Simulation summary

| Compound | Symmetry | Theory | Bulk elastic modulus [GPa] |
|---|---|---|---|
| Ca₂PtAu | P4/mmm | PET-OMat-S (machine-learned potential) | 58 |